Calculated properties

hexagonal NbSi2 (niobium disilicide) in P6222, oxygen trapped by the niobium vacancy, O adjacent to 3 Si, relative to the defect-free crystal and gas-phase O2, pure Nb as reservoir for the removed Nb by r2SCAN (remark: not checked against measurements) -> solution energy (without zero-point energy) 1.99 eV, solution energy (with zero-point energy) 2.02 eV
TiSi in Pnma, Ta on Ti's site, rich limits set by the pure elements or spontaneous vacancies, ignoring other compounds by PBEsol on r²SCAN geometries (remark: not checked against measurements) -> solution energy (Ti-rich, Ta from bulk Ta) 0.51 eV, solution energy (Si-rich, Ta from bulk Ta) -1.20 eV
tetragonal TiAl3 (titanium trialuminide) in I4/mmm, argon trapped by the aluminum vacancy, vacancy-trapped Ar, energetically preferred among inequivalent Al sites, 4 Ti and 8 Al nearest neighbours, vacancy creation counted, relative to Ar gas, extracted Al to the pure element by RPBE on rescaled r²SCAN geometries (remark: not checked against measurements) -> solution energy (without zero-point energy) 6.31 eV, solution energy (with zero-point energy from r2SCAN) 6.34 eV
cubic Al1 Mo3 in Pm-3n, point defect Ru_Mo by r2SCAN (remark: not checked against measurements) -> solution energy (against bulk Ru and bulk Mo) 0.14 eV
cubic Ni3Si (trinickel silicide) in Pm-3m, chlorine trapped by the nickel vacancy, Cl uptake from HCl with H2 evolution, at a site bordered by 4 Ni and 4 Si, counting the cost of creating the vacancy by moving one Ni to its elemental phase by RPBE on rescaled r²SCAN geometries (remark: not checked against measurements) -> solution energy (without zero-point energy) 4.82 eV, solution energy (with zero-point energy from r2SCAN) 4.83 eV
orthorhombic IrSi (iridium monosilicide) in Pnma, point defect Ti_Ir by RPBE on r²SCAN geometries (remark: not checked against measurements) -> solution energy (against bulk Ti and bulk Ir) -0.03 eV
hexagonal NbB2 (niobium diboride) in P6/mmm, point defect Y_Nb by RPBE on r²SCAN geometries (remark: not checked against measurements) -> solution energy (against bulk Y and bulk Nb) 0.33 eV
tetragonal Al1 N2 Ti1 in I41/amd, phosphorus trapped by the titanium vacancy, CN = 3 (N) around P, one Al moved to an Ti site, incl. vacancy formation, μ(P) from PH3 with H2 released, μ(Ti) from pure Ti by RPBE on rescaled r²SCAN geometries (remark: not checked against measurements) -> solution energy (without zero-point energy) 5.79 eV, solution energy (with zero-point energy from r2SCAN) 5.64 eV
orthorhombic Mo2C (dimolybdenum carbide) in Pbcn, point defect Ir_C by PBEsol on r²SCAN geometries (remark: not checked against measurements) -> solution energy (against bulk Ir and diamond) 5.34 eV
tetragonal NbAl3 (niobium trialuminide) in I4/mmm, point defect W_Nb by PBEsol on r²SCAN geometries (remark: not checked against measurements) -> solution energy (against bulk W and bulk Nb) 1.06 eV
interstitial Ru in amorphous CaMgSi2O6, in charge state -1, E_F = (E_VBM + E_CBM)/2, averaged over the most favourable site per cell by HSE06 on r²SCAN geometries (remark: not checked against measurements; a learned potential made the glass) -> solution energy (against a free Ru atom) -0.53 eV
hexagonal NbN (niobium nitride) in P-6m2, point defect Rh_N, chemical potentials bounded by the elemental phases or spontaneous vacancy formation, competing compounds not considered by optB86b-vdW on r²SCAN geometries (remark: not checked against measurements) -> solution energy (Nb-rich, Rh from bulk Rh) 6.10 eV, solution energy (N-rich, Rh from bulk Rh) 8.77 eV
interstitial Co in amorphous BN with sp²-hybridized bonding, in charge state +1, E_F = (E_VBM + E_CBM)/2, averaged over the most favourable site per cell by HSE06 on r²SCAN geometries (remark: not checked against measurements; the glass is a bond-switching model; the glass settled further in some cells; charge or spin leaves the guest in some cells) -> solution energy (against a free Co atom) -2.56 eV
cubic Ru1 Ti1 in Pm-3m, point defect Zr_Ti, chemical potentials bounded by the elemental phases or spontaneous vacancy formation, competing compounds not considered by RPBE on r²SCAN geometries (remark: not checked against measurements) -> solution energy (Ru-rich, Zr from bulk Zr) -0.97 eV, solution energy (Ti-rich, Zr from bulk Zr) 0.51 eV
non-crystalline GeO2, one N2 molecule, min.-energy site, 1 cell, d(center–nearest atom) = 2.77 Å in pristine glass, min. contact d(N···O) = 2.85 Å by r²SCAN+rVV10 (remark: not checked against measurements; a learned potential made the glass) -> solution energy (from the free gas, negative if bound) -0.26 eV, zero-point correction to the solution energy 0.03 eV
amorphous Hf2Si2O5N2, one He atom, at one cell's lowest site, centred 2.55 Å from the nearest atom of the undisturbed glass, closest contact He to O 2.59 Å by PBE0-D3(BJ) on r²SCAN+rVV10 geometries (remark: not checked against measurements; a learned potential made the glass; a structure isn't fully relaxed) -> solution energy (from the free gas, negative if bound) 0.08 eV
an extra Hf atom in amorphous Cu50Ta50, relaxed from the largest voids, mean over sites by PBEsol on r²SCAN geometries (remark: not checked against measurements; a learned potential made the glass) -> solution energy (against bulk Hf) 0.33 eV
cubic RuSi (ruthenium monosilicide) in Pm-3m, point defect Re_Si by RPBE on r²SCAN geometries (remark: not checked against measurements; may not be converged with the cell's size) -> solution energy (against bulk Re and bulk Si) 3.41 eV
interstitial P in amorphous Ti47N33O20, inserted into the largest voids, then relaxed, average over sites by PBEsol on r²SCAN geometries (remark: not checked against measurements; a learned potential made the glass; the glass settled further at some sites) -> solution energy (against bulk P) -0.24 eV
cubic RhAl (rhodium aluminide) in Pm-3m, point defect Ge_Al, chemical potentials bounded by the elemental phases or spontaneous vacancy formation, competing compounds not considered by optB86b-vdW on r²SCAN geometries (remark: not checked against measurements) -> solution energy (Rh-rich, Ge from bulk Ge) -0.24 eV, solution energy (Al-rich, Ge from bulk Ge) 1.50 eV
cubic Mo3Si (trimolybdenum silicide) in Pm-3n, point defect Fe_Mo, chemical potentials bounded by the elemental phases or spontaneous vacancy formation, competing compounds not considered by PBEsol on r²SCAN geometries (remark: not checked against measurements) -> solution energy (Mo-rich, Fe from bulk Fe) 0.88 eV, solution energy (Si-rich, Fe from bulk Fe) 0.38 eV
an extra Zr atom in amorphous Si3N4, charge 0, mean over cells' lowest sites by DD-PBE0 on r²SCAN geometries (remark: not checked against measurements; a learned potential made the glass; the guest binds to a flaw of the glass in some cells) -> solution energy (against a free Zr atom) -6.25 eV
cubic TaC (tantalum carbide) in Fm-3m, point defect Fe_Ta, chemical potentials bounded by the elemental phases or spontaneous vacancy formation, competing compounds not considered by optB86b-vdW on r²SCAN geometries (remark: not checked against measurements) -> solution energy (Ta-rich, Fe from bulk Fe) 2.20 eV, solution energy (C-rich, Fe from bulk Fe) 1.60 eV
tetragonal N5 Ta4 in I4/m, point defect W_i by optB86b-vdW on r²SCAN geometries (remark: not checked against measurements) -> solution energy (against bulk W) 2.44 eV
cubic Al1 Sc1 in Pm-3m, point defect Y_Sc by optB86b-vdW on r²SCAN geometries (remark: not checked against measurements) -> solution energy (against bulk Y and bulk Sc) 0.22 eV
non-crystalline Nb2O5, one H2O molecule, min.-energy site, 1 cell, d(center–nearest atom) = 2.37 Å in pristine glass, min. contact d(H···O) = 1.82 Å by r²SCAN on r²SCAN+rVV10 geometries (remark: not checked against measurements; a learned potential made the glass; for the intact gas, which may also react with the glass) -> solution energy (from the free gas, negative if bound) -0.66 eV
an extra Ba atom in porous organosilicate glass (SiCOH) with two methyl groups to three Si, charge 0, mean over cells' lowest sites by PBEsol on r²SCAN geometries (remark: not checked against measurements; the glass is a bond-switching model) -> solution energy (against bulk Ba) -0.19 eV, solution energy (against a free Ba atom) -2.30 eV
hexagonal TaSi2 (tantalum disilicide) in P6222, nitrogen trapped by the tantalum vacancy, relative to the defect-free crystal, N adjacent to 4 Si, NH3 as N source and H2 as by-product, pure Ta as reservoir for the removed Ta by RPBE on rescaled r²SCAN geometries (remark: not checked against measurements) -> solution energy (without zero-point energy) 5.02 eV, solution energy (with zero-point energy from r2SCAN) 4.61 eV
amorphous Y2O3, one triplet O2 molecule, at one cell's lowest site, centred 1.74 Å from the nearest atom of the undisturbed glass, closest contact O to O 2.43 Å by r²SCAN on r²SCAN+rVV10 geometries (remark: not checked against measurements; a learned potential made the glass; bonds of the glass change; the search can miss sites where the gas takes an electron or reacts; the gas is partly an ion, which semilocal DFT favours) -> solution energy (from the free gas, negative if bound) 0.71 eV
ZrSi2 in Cmcm, Cu on Zr's site, rich limits set by the pure elements or spontaneous vacancies, ignoring other compounds by RPBE on r²SCAN geometries (remark: not checked against measurements) -> solution energy (Zr-rich, Cu from bulk Cu) 3.20 eV, solution energy (Si-rich, Cu from bulk Cu) 1.55 eV
tetragonal Al3 Ru2 in I4/mmm, point defect Hf_Ru, chemical potentials bounded by the elemental phases or spontaneous vacancy formation, competing compounds not considered by RPBE on r²SCAN geometries (remark: not checked against measurements) -> solution energy (Ru-rich, Hf from bulk Hf) 1.40 eV, solution energy (Al-rich, Hf from bulk Hf) -0.29 eV
cubic Al1 Ir1 in Pm-3m, point defect Ru_Ir by r2SCAN (remark: not checked against measurements; the ideal crystal is unstable in this method) -> solution energy (against bulk Ru and bulk Ir) -0.31 eV